Simulation summary

| Formula | Symmetry | Functional | Atomic volume [Å3/atom] |
|---|---|---|---|
| tetragonal FrHgLiTe2 | #119 | PET-MAD-S 1.6 (machine-learned potential) | 35 |
| tetragonal Ba2MoO4 | #139 | PBEsol | 15 |